DFT results

When the recoil ejection of Cl from the surface of reconstruction of clean monoclinic HfO2(001) in which 2 Cl were then put in place of O at 0.9 per nm² (primary knock-on atom Cl in the topmost position, 1 Cl–Hf bond to the slab, directed along the normal toward vacuum, 1.06 nm² cell, 0 K) is calculated with r²SCAN molecular dynamics (remark: not checked against measurements), the residual outward E_k of escaped Cl (est., E_recoil = 8.176 eV) is 1.82 eV.